Computed values

crystal; system; method; remark; result
Si3H8(ads) → SiH3SiHSiH3(ads) + H(ads) on Si-terminated IrSi(011), axes b < a < c, at an Si precoverage of 7.6 nm⁻²; 1.57 nm² cell; RPBE//rev-vdW-DF2; -; "reverse activation barrier from the separately adsorbed products 1.22 eV; energy of the transition state relative to the gas-phase reactant 0.58 eV"
the reaction HCHO* → HCO* + H* on Ru(0001) precovered with 1.9 (EtCp) per nm²; 1.59 nm² cell; r2SCAN+rVV10//rev-vdW-DF2; "the same calculation in rev-vdW-DF2 missed its lab check on clean surfaces' barriers; an adsorbed state may be short-lived"; reverse activation barrier from the separately adsorbed products 0.45 eV
HI_ad → H_ad + I_ad on MoSi2(112) (tetragonal, Si termination, preadsorbed O at 14.5 nm⁻²); 1.24 nm² cell; rev-vdW-DF2; "this method missed its lab check on clean surfaces' barriers; the surface itself rearranges; the layer rearranges into a lower form than its reference; the layer has a lower arrangement that the search missed; may include a further rebuilding of the surface"; reverse activation barrier from the separately adsorbed products 2.55 eV
elementary step SiH3CH3* → CH3* + SiH3* over the Si termination of NbSi2(10-12) in the presence of preadsorbed fluorine (16.3 atoms/nm²); 1.53 nm² cell; RPBE//rev-vdW-DF2; "the surface itself rearranges; the layer rearranges into a higher form than its reference, and a lower one may exist; the layer has a lower arrangement that the search missed; may include a further rebuilding of the surface; a lower path, on which other bonds change too, may exist"; reverse activation barrier from the separately adsorbed products 3.43 eV
HCOOH* → HCO* + OH* on CO/Ir(111) (CO precoverage = 3.9 nm⁻²); 1.03 nm² cell; RPBE//rev-vdW-DF2; -; "reverse activation barrier from the separately adsorbed products 0.24 eV; energy of the transition state less that on the clean surface, both relative to the gas 0.39 eV"
decomposition of surface-bound H2O2 to surface-bound OOH and H on Rh(111) with 3.0 coadsorbed PF3 per nm²; 1.01 nm² cell; RPBE//rev-vdW-DF2; "an adsorbed state may be short-lived; only an estimate, as no saddle converged; further bonds break past the saddle"; reverse activation barrier from the separately adsorbed products 0.75 eV
CH3CH2I(ads) → CH2CH2I(ads) + H(ads) on Mo(110) at a Cl precoverage of 8.9 nm⁻²; 1.12 nm² cell; RPBE//rev-vdW-DF2; "the layer rearranges into a higher form than its reference, and a lower one may exist; the barrier may be too high, as the path starts above the reactants' lowest state"; reverse activation barrier from the separately adsorbed products 0.30 eV
Si3H8* → SiH3SiHSiH3* + H* on Co/Si-terminated CoSi(100) with 1.9 Cp/nm² preadsorbed; 1.56 nm² cell; r2SCAN+rVV10//rev-vdW-DF2; "the same calculation in rev-vdW-DF2 missed its lab check on clean surfaces' barriers; the slab's lower magnetic state isn't used"; "reverse activation barrier from the separately adsorbed products 0.92 eV; energy of the transition state relative to the gas-phase reactant -3.24 eV"
reaction SiCl* → Cl* + Si* on Si-terminated tetragonal WSi2(112) precovered with 14.5 Si per nm²; 1.24 nm² cell; optB88-vdW//rev-vdW-DF2; "the same calculation in rev-vdW-DF2 missed its lab check on clean surfaces' barriers; the surface itself rearranges; the search may have missed a lower arrangement of the layer"; "reverse activation barrier from the separately adsorbed products 1.27 eV; energy of the transition state less that on the clean surface, both relative to the gas 0.13 eV"
reaction SiCl4* → SiCl3* + Cl* on Si-terminated PtSi(011) (axes b < a < c) precovered with 5.1 Cl per nm²; 1.58 nm² cell; RPBE//rev-vdW-DF2; "the surface itself rearranges; the layer rearranges into a higher form than its reference, and a lower one may exist; the barrier may be too high, as the path starts above the reactants' lowest state"; reverse activation barrier from the separately adsorbed products 0.64 eV
reaction RuCl4* + Si* → RuCl3* + SiCl* on Ru/Si-terminated CsCl-type RuSi(110) precovered with 14.4 Si per nm²; 0.97 nm² cell; optB88-vdW//rev-vdW-DF2; "the same calculation in rev-vdW-DF2 missed its lab check on clean surfaces' barriers; the surface itself rearranges; the layer rearranges into a higher form than its reference, and a lower one may exist; an adsorbed state may be short-lived; only an estimate, as no saddle converged"; reverse activation barrier from the separately adsorbed products 4.74 eV
reaction SiCl4* → SiCl3* + Cl* on Ni-terminated δ-Ni2Si(100) (axes b < a < c) precovered with 3.8 SiCl per nm²; 1.05 nm² cell; RPBE//rev-vdW-DF2; the saddle is mainly another motion than the bond's breaking; reverse activation barrier from the separately adsorbed products 1.45 eV